First-principles data

Formula	Space group	Case	Functional	Remark	Result
amorphous SiO2 with 4.1 OH per nm²	-	band of the Si-O stretch of O bonded to Hf and Si (the higher in wavenumber of 2 such; one mode per cell) at the reacting site before the step O-H* + (O)2Hf(C5H5)(NMe2)* → (O)3Hf(C5H5)* + HNMe2 (earlier: HfCp(NMe2)3 binds at O-H and loses NMe2 as HNMe2, then the grafted group loses NMe2 as HNMe2 to another O-H), 1.5 nm² cell	r²SCAN+rVV10	not checked against measurements; one small patch, and a learned potential made the glass	I_IR per cell (E ⊥ surface) 310 km/mol
MFM capacitor at V = 0 (film: Pca21 Hf₀.₅Zr₀.₅O₂ (001), both electrodes: TiN (111) with Ti termination)	-	8 cation planes thick, ordered alloy, rock-salt TiN strained to fit the film, abrupt single-domain model, polarization counted from cubic fluorite, with Ta in place of all the outermost cations and 1/2 O added for each outermost cation at its top interface, polarized toward the top interface	TASK on r²SCAN+rVV10 geometries	not checked against measurements; the reference film became distorted at an interface	top-interface CBO shift from the stoichiometric-interface value 0.97 eV
aqueous-phase attack of the HF₂⁻ ion that cleaves the Si–N bond of Si(OH)₃-NHSiH₃ (a cluster representing silicon nitride)	-	6 further explicit waters, etchant at 1 mol/L, associative path	ωB97M-V/C-PCM//B3LYP-D4	this method missed its lab check; ωB97M-V's Si-N barriers are far below those from measured etch rates	ΔG‡ at 25 °C (maximum rise in G from the reactants or any prior minimum) 59.6 kJ mol⁻¹; per-bond log10 TST rate (rate in s⁻¹) for 1 M etchant at T = 25 °C 2.4
F/Au(100) with 11.9 F atoms nm⁻² adsorbed on the originally clean surface	-	1.34 nm² cell	r²SCAN+rVV10	a rebuilt layer, which a real surface needn't reach; from a provisional projection	avg. ICOHP (Au–Au back bonds, intact), before modification, surface Au binding 1 added F -0.69 eV; back-bond strength as mean ICOHP after modification, intact Au–Au bonds of surface Au bonded to 1 added F -0.71 eV
H-terminated Si(100)-(2×1) with one H per dimer atom	-	reaction Si-H* + BCl3 → Si-Cl* + BHCl2 (ligand's swap with surface hydrogen), 1.18 nm² cell	rev-vdW-DF2//r²SCAN+rVV10	not checked against measurements	barrier height ΔE‡ referenced to the adsorbed reactant state 0.53 eV; ΔE_TS (vs. separated reactants) 0.24 eV; reverse activation barrier E_a,r with respect to the adsorbed products 0.58 eV; effective activation barrier E_eff (maximum height of any state above any preceding state, desorption included) 0.53 eV
surface reaction Al(Me-amd)I2* ⟶ AlI₂* + Me-amd* on an Al-terminated Ni₂Al₃(10-11) slab	-	Me-amd: N,N'-dimethylacetamidinate	optB88-vdW//rev-vdW-DF2	the same calculation in rev-vdW-DF2 missed its lab check; an adsorbate has partly split; only an estimate, as no saddle converged	E_a from the adsorbed reactant 1.20 eV
an SnS-type monolayer of Sn2SeTe (Sn and Se above, Sn and Te below)	-	relaxed from a polar start	DFT (PBEsol)	not checked against measurements	valence-band maximum (VBM) vs. vacuum above the slab -4.047 eV; conduction band minimum relative to the top vacuum level -3.518 eV
Ir(CH₂CHCHCH) adsorbate on Ir(100)	-	-	optB88-vdW//rev-vdW-DF2	the same calculation in rev-vdW-DF2 missed its lab check	ΔE_f (vs. Ir(s), CH₄(g), H₂(g)) 3.15 eV
hexagonal titanium aluminum nitride (Ti₂AlN)	P6₃/mmc	manganese diffusing by the vacancy mechanism, on Al's site, paired with a vacancy of Al	PBEsol on r²SCAN geometries	the same calculation in r2SCAN missed its lab check; diffusion in real samples may be far faster	E_a for diffusion, equilibrium c_v, vs. bulk Al 4.00 eV
one adsorbed Ge atom on an Ta(100) substrate	-	-	r²SCAN+rVV10	-	adatom–surface-atom exchange energy 2.190 eV
amorphous Ga-Zn oxide (Ga:Zn = 1:1)	-	11 O atoms (those within 4 Å of the defect) at an O vacancy (charge 0; the missing O was bonded to 2 Ga and 1 Zn; nearest metals Ga at 1.2 Å, Ga at 1.6 Å, Zn at 2.1 Å, Zn at 2.8 Å and Ga at 3.2 Å)	r2SCAN meta-GGA	not checked against measurements; a learned potential made the glass	site-averaged initial-state O 1s CLBE shift relative to the same sites without the defect -0.08 eV
gaseous SiBr2I	-	name: dibromoiodosilyl radical	G0W0@ωB97X-D3(BJ)//ωB97X-D3(BJ)	not checked against measurements	binding energy of occupied level 7, counted from the highest, with levels of like energy grouped 12.1 eV; binding energy of occupied level 8, counted from the highest, with levels of like energy grouped 12.5 eV; binding energy of occupied level 9, counted from the highest, with levels of like energy grouped 13.0 eV; binding energy of occupied level 10, counted from the highest, with levels of like energy grouped 13.5 eV; binding energy of occupied level 11, counted from the highest, with levels of like energy grouped 16.4 eV; binding energy of occupied level 12, counted from the highest, with levels of like energy grouped 16.9 eV
Mo	Im-3m	randomly placed Ru atoms on Mo sites, 12.0 per 100 lattice sites	DFT (PBEsol)	-	volumetric mass density 10.7 g/cm^3; volume change relative to the perfect crystal with the same number of lattice sites (uncertainty at least 0.5 percentage points) -1.3 %
orthorhombic Si₂CN₄	Aea2	Ir_{C} center	HSE06 hybrid DFT	-	d_min(Ir–N), q = +1 1.69 Å; distance of the Ir atom from the lattice site, charge +1 0.88 Å; d_min(Ir–N), q = 0 1.70 Å; distance of the Ir atom from the lattice site, charge 0 1.18 Å; d_min(Ir–N), q = -1 1.66 Å; distance of the Ir atom from the lattice site, charge -1 0.61 Å
monoclinic HfO₂	-	Ta_{Hf}-Si_{Hf} complex, charge -1, atom: O with 1 Ta at 2.02 Å and 2 Hf at 2.10 to 2.12 Å, 2.0 Å from the defect	HSE06 ΔSCF on r²SCAN geometries	such values missed their lab check	O 1s BE shift referenced to the same crystallographic site in the pristine host -0.66 eV; O 1s core-level binding energy shift relative to the average over O sites in the perfect crystal -0.40 eV
polar orthorhombic (Pca21) Hf0.5Zr0.5O2 with Y on 9.38% of the cation sites and V on 9.38% of the cation sites	-	stress-free, one quasi-random Hf13Zr13Y3V3O64 cell, lowest unconstrained path found for polarization reversal in 32 formula units	r²SCAN+rVV10	the polar phase is strongly distorted	transition-state cell volume normalized per cation site 34.13 Å^3; theoretical VBM–CBM gap (at the transition state) 2.36 eV